At the PBE0-D3(BJ)//ωB97X-D3(BJ) level, the protonolysis reaction Sc(NH₂)Cl₂(g) + NH₃(g) → Sc(NH₂)₂Cl(g) + HCl(g) (remark: the same calculation in ωB97M-V missed its lab check on transition metals' reaction enthalpies) shows an enthalpy of reaction at 298 K of 109.0 kJ/mol. At the RPBE//r2SCAN+rVV10 level, the reaction AsH2C(CH3)3(g) → AsHC(CH3)3* + H* (dissociative adsorption; AsHC(CH3)3 goes to the In atom and H to the Sb atom) at two bonded surface atoms (bare In and bare Sb) on clean InSb(110) (1.80 nm² cell) (remark: not checked against measurements) shows a reactant adsorption energy (negative if bound) of -0.04 eV and a reaction energy relative to the separated reactants of 0.24 eV. At the DFT (r2SCAN) level, a Zn atom (bonded to 4 O; 3.94 Å from the defect) at an O vacancy (charge 0; the missing O was bonded to 2 Ga and 1 Zn; nearest metals Zn at 1.6 Å, Ga at 1.7 Å, Ga at 2.4 Å, Ga at 3.1 Å and Ga at 3.2 Å) in amorphous Ga-Zn-O with Ga:Zn = 2:1 (remark: not checked against measurements; a learned potential made the glass; with the core hole its sign may differ) shows an initial-state ΔBE(Zn 1s) vs. the Zn mean in the defect-free film of 0.49 eV and a Zn 1s binding energy shift without final-state effects, relative to the same atom in the absence of the defect of 0.06 eV. According to hybrid DFT (HSE06), F on N's site next to Mn on Ga's site in wurtzite GaN (space group P63mc) (charge +2, spin 2, about Cs symmetry, nucleus: N with 1 Mn at 1.92 Å and 3 Ga at 1.97 to 1.98 Å, 1.92 Å from the atom with the most spin) has an isotropic part of the nitrogen-14 hyperfine tensor of -3.15 MHz, a nitrogen-14 anisotropic hyperfine parameter (A∥ − a)/2 of -1.64 MHz, a ¹⁴N nuclear quadrupole coupling constant of 1.01 MHz, an EFG asymmetry parameter η of 0.13, a spin-up minus spin-down electron count in the atom's Voronoi cell of -0.071 electrons and a s-projected spin magnetization within the atom's PAW sphere of -0.006 electrons. At the r2SCAN+rVV10 with HSE06 band edges level, Na(Pb) in rock-salt lead(II) selenide (μi = μi(pure element) for every species) (remark: not checked against measurements) shows a ΔHf (EF = E_VBM + Eg/2) of -1.13 eV and a preferred defect charge q with the electron chemical potential at mid-gap of -1 e. According to r2SCAN ΔSCF on r2SCAN+rVV10 geometries, an N atom (bonded to 2 C, and to Hf of the surface) of intact adsorbed pyridine on aminated monoclinic HfO2(001), with 3.8 bridging NH2 and 3.8 bridging OH per nm² (coverage 0.95 per nm²) (remark: not checked against measurements; the surface is metastable, as it has a lower form) has a ΔEB(N 1s) vs. N bonded to 2 C in the free pyridine molecule of -0.14 eV, an initial-state part of the N 1s shift (relative to N bonded to 2 C in gaseous pyridine) of 1.28 eV and a final-state (screening) part of the N 1s shift (relative to N bonded to 2 C in gaseous pyridine) of -1.42 eV. At the HISS level, Ir on Al's site in wurtzite AlN (space group P63mc) (net spin 0 μB at charge +2 and 1 μB at charge +1) (remark: such values missed their lab check) shows a structural relaxation energy of the q = +2 state from the atomic positions of the q = +1 state of 0.82 eV, a dimensionless Huang–Rhys coupling constant S for the defect relaxing in charge state +2 from its charge +1 geometry of 13, a ħω_eff, charge state q = +2, along the +2/+1 configuration coordinate of 53 meV, a structural relaxation energy of the q = +1 state from the atomic positions of the q = +2 state of 0.85 eV, a dimensionless Huang–Rhys coupling constant S for the defect relaxing in charge state +1 from its charge +2 geometry of 14 and a ħω_eff, charge state q = +1, along the +2/+1 configuration coordinate of 54 meV. According to DFT (r2SCAN), N(O)-Al(Hf) in hafnium zirconate (space group Pc) (polar orthorhombic phase, Hf and Zr in alternate (001) planes, charge +3, at a 3-fold site of O, C1 symmetry, atom: the defect's N, with 2 O and 1 Al as neighbours) has an Einstein frequency along the stiffest axis (all other atoms fixed) of 946 cm-1, an Einstein wavenumber along the intermediate principal axis (all other atoms fixed) of 763 cm-1 and a ν̃_E (softest axis, all other atoms fixed) of 414 cm-1.